Computed values

formula  space group  case  method  result
Al2GaInN4  Pm  -  rSCAN  cell volume per atom 11.8 Å3/atom
K2PtF6  P-3m1  (10-10) surface, 10.2 Å film  DFT-r2SCAN  computed minimum vertical band gap 2.975 eV
Sn  -  (110) film, about 12 Å thick, with Si for the outermost Sn  DFT (LDA)  workfunction 4.92 eV
Ca2F6Pb  P-3m1  -  DFT-PBE  effective mass of electrons 0.75 m₀
ThOSe  P4/nmm  (100) surface, 8.0 Å film  DFT (LDA)  electron affinity χ 3.18 eV
Hf3Se5Te  -  isolated sheet  DFT-PBE  electron affinity χ 4.87 eV
Sb2SnTe4  R-3m  isolated sheet, 2 monolayers  rev-vdW-DF2  computed minimum vertical band gap 0.346 eV
Hf3N6Nb2Ta  P3m1  neutral Nb vacancy (V_Nb) (site 2 of 2), 48-site supercell  DFT (LDA)  mean outward relaxation of the nearest neighbours around the defect 0.060 Å; largest displacement magnitude among host-lattice atoms 0.083 Å